Simulation summary

[DFT-r2SCAN] Ti2VCoZnSi (space group P2_1/m): net magnetic moment = 0.00 μB per atom
[DFT-r2SCAN] CaGaSb2 (space group P2_1/c): net magnetic moment = 0.00 μB per atom
[r2SCAN+rVV10] SnS(P2S6) (space group P1): net magnetic moment = 0.00 μB per atom
[r2SCAN+rVV10] GdNbSiN4 (space group P2_1/c) (remark: the magnetic order is undecided): net magnetic moment = 1.00 μB per atom